Computed values

r2SCAN on HSE06 geometries predicts that the Ag–S complex (Ag_Zn–S_O) in wurtzite ZnO (P63mc, no. 186) (charge 0, spin 1/2, about C3v symmetry, nucleus: Zn with 4 O at 1.95 to 2.01 Å, 2.95 Å from the atom with the most spin, mean of 3 alike) has a quadrupole coupling eQVzz/h of ⁶⁷Zn of -6.17 MHz and a net spin on the atom (in its Voronoi cell) of 0.002 electrons.